Calculated properties

DFT-r2SCAN gives the (100) surface of La3Ni4Al2 [C2/m] (ending in Ni over La and, on the other side, ending in La over Ni) a mean surface energy of 1.08 J/m² and a mean tensile surface stress averaged over directions of 0.7 N/m.
DFT-r2SCAN predicts that a random solid solution of Zn₀.₆₂₅Cd₀.₃₇₅GeP₂ [I-42d] has a volume of 20.9 Å³ per atom.
r²SCAN with HSE06 band edges gives Vac_N in monoclinic Li₄Ca₂MgSi₂N₆ [C2/m] (site 8j at 0.18 0.14 0.25, in the growth that favours it most) (remark: further charges may be stable) a formation energy with Fermi level in mid gap of 1.49 eV.
DD-RSH-CAM predicts that Li on Ca's site in CaSiN2 [Pbca] (site 8c at 0.24 0.51 0.57) (remark: further charges may be stable) has a transition level above valence band (0/-1) of 0.81 eV and a transition level below conduction band (0/-1) of 4.64 eV.